According to TASK, a Si vacancy near the interface of SiO2 on Si(001) under 1.5% biaxial compression (d = 2.1 Å into Si from interface 1, 4 bonded Si neighbours) (remark: one site in one model; the same calculation in HSE06 missed its lab check) has a (+1/0) charge transition level above the Si VBM of 0.16 eV, a (0/-1) charge transition level above the Si VBM of 0.25 eV and a (-1/-2) charge transition level above the Si VBM of 0.74 eV.
According to r2SCAN meta-GGA, N-vacancy defect near the interface between Si<sub>3</sub>N<sub>4</sub> and Si(111) (distance to interface 2 = 3.6 Å, in a-Si<sub>3</sub>N<sub>4</sub>, Si coordination number 3) (remark: one site in one model; one charge is only metastable; the glass itself may hold the carrier; includes a wider rearrangement of the stack; the carrier is trapped on other atoms nearby; its rebonding leaves an atom further out short of a bond; not converged with the cell's size; the same calculation in HSE06 missed its lab check) has a (+2/+1) charge transition level above the Si VBM of -0.74 eV and a (+1/0) charge transition level above the Si VBM of 1.05 eV.
According to TASK, the hydrogen–oxygen-vacancy complex in the vicinity of the Si(001)–Si<sub>4</sub>O<sub>5</sub>N<sub>2</sub> interface (a-Si<sub>4</sub>O<sub>5</sub>N<sub>2</sub> side of interface 1, d = 0.3 Å) (remark: one site in one model; its depth differs with its charge; the same calculation in HSE06 missed its lab check) has a (0/-1) charge transition level above the Si VBM of 0.61 eV.
At the HSE06 hybrid DFT level, O-vacancy defect near the interface between HfO<sub>2</sub> and Si(001) (in amorphous HfO<sub>2</sub>, 0.3 Å from interface 1 (HfO<sub>2</sub> on the top Si(001) surface), site bonded to 1 Hf and 2 Si) (remark: one site in one model; one charge is only metastable; the defect moves or rebonds away from this site; a nearby site is lower; a lower structure may be missing; this method missed its lab check) shows a (+2/0) charge transition level above the Si VBM of -0.21 eV, a (+2/0) charge transition level below the CBM of Si of 1.34 eV, a defect level (+2/0) above E<sub>V</sub> of a-HfO<sub>2</sub> of 1.97 eV and an E<sub>c</sub> − E(+2/0), amorphous HfO<sub>2</sub> of 3.58 eV.
At the HISS level, a silicon dangling bond with back bonds to two silicon atoms and one oxygen atom near the interface of HfO<sub>2</sub>/nitrided SiO<sub>2</sub> on (001) silicon (depth 0.4 Å in the Si, upper (001) face against SiO<sub>2</sub>, interface 1) (remark: one site in one model; one charge is only metastable; the same calculation in HSE06 failed its lab check) shows a (0/-1) charge transition level above the Si VBM of 1.48 eV.
According to TASK, the nitrogen dangling bond (two silicon neighbors) with added hydrogen close to the interface between Si<sub>2</sub>N<sub>2</sub>O and (001) silicon (a-Si<sub>2</sub>N<sub>2</sub>O side of interface 1, d = 0.4 Å) (remark: one site in one model; one charge is only metastable; a lower structure may be missing; the same calculation in HSE06 missed its lab check) has a (+1/0) charge transition level above the Si VBM of -0.79 eV.